DFT results

Task: estimate the TM result for the (110) facet of Pb₄CdS₅ (space group I4) (6.5 Å thick film).
Answer: electron affinity (EA) 2.77 eV

Task: estimate the GGA-PBEsol result for the (110) facet of Rb₂KOCl (space group Cmcm) (15.8 Å thick film).
Answer: electron affinity (EA) 1.11 eV

Task: estimate the vdW-DF3-opt2 result for the (100) facet of Cd₃Hg₂SeTe₄ (space group Imm2) (9.1 Å thick film).
Answer: electron affinity (EA) 4.46 eV

Q: What does r2SCAN+D3(BJ) give for a free-standing 2D crystal of ReSeTe (space group P1̄) (2 monolayers)?
A: The electron affinity (EA) is 3.94 eV.